Task: estimate the r2SCAN result for tetragonal Sr2NiFeN2 in P42/mnm.
Answer: mass density 5.12 g cm⁻³, energy relative to competing phases 54 meV atom⁻¹, E_coh 4.35 eV per atom and DOS at E_F 0.23 per eV per atom

Q: What does r2SCAN give for Mn2CoH7 in Imm2?
A: The maximum altermagnetic splitting ΔE_max is 0.58 eV, the average altermagnetic spin splitting is 0.126 eV and the altermagnetic (AM) stabilisation energy ΔE = min(E_non-AM) − min(E_AM) is 0.3 meV per magnetic atom.

Task: estimate the optB86b-vdW result for 2H-NbSe2 in P63/mmc.
Answer: formation energy -0.9 eV per atom

Task: estimate the r2SCAN+rVV10 result for orthorhombic Ba2YInSe5 in Cmc21.
Answer: magnetic moment 0.0 μ_B/atom

Task: estimate the HSE06 result for rhombohedral Y4MgO4S3 in R-3m.
Answer: theoretical VBM–CBM gap 4.2 eV

In experiments on BiMnO3 (perovskite), the density is 8.43 g/cm³ (from unit-cell volume).
Q: What does r2SCAN+U give for BiMnO3 in P21/c?
A: The mass density is 8.44 g cm⁻³ and the energy relative to competing phases is 35 meV atom⁻¹.

Task: estimate the HSE06 result for rhombohedral LiTl(CO3)2 in R-3.
Answer: theoretical VBM–CBM gap 3.4 eV

Task: estimate the r2SCAN+rVV10 result for KTiNbO5 in Pnma.
Answer: shear modulus G 41 GPa and Young's modulus E 106 GPa

Q: What does r2SCAN give for tetragonal VCr2Si6 in I4/mmm?
A: The magnetic moment is 0.0 μ_B/atom.

Task: estimate the HSE06, on r2SCAN+rVV10's cells result for Tl6SBr4 in P4/mnc.
Answer: ΔE_g (HSE06) at 1% in-plane tensile strain 56 meV

Q: What does r2SCAN give for orthorhombic TbNbO4 in Cmcm (remark: 4f moments left out)?
A: The magnetic moment is 0.0 μ_B/atom.

Task: estimate the r2SCAN result for rhombohedral Ba2LaIrO6 in R-3.
Answer: formation energy -2.5 eV per atom

Q: What does r2SCAN+U give for Li3Mo4O8 in C2?
A: The largest atomic magnetic moment is 1.70 μ_B and the magnetisation μ_0M is 0.00 T.

Q: What does r2SCAN give for orthorhombic AgAu2Zn in Pmmn?
A: The magnetic moment is 0.0 μ_B/atom.

Task: estimate the r2SCAN+rVV10 result for rhombohedral Li3LaCrN3 in R-3.
Answer: mass density 4.75 g cm⁻³, energy relative to competing phases 32 meV atom⁻¹ and E_coh 4.33 eV per atom

In experiments on MnO2 (phase not stated), the density is 5.03 g/cm³ (synthetic) and the cohesive energy is 1299.1 kJ/mol (298.15 K, atomisation enthalpy at 298 K).
Task: estimate the r2SCAN result for spinel MnO2.
Answer: mass density 4.49 g cm⁻³, energy relative to competing phases 82 meV atom⁻¹ and E_coh 4.89 eV per atom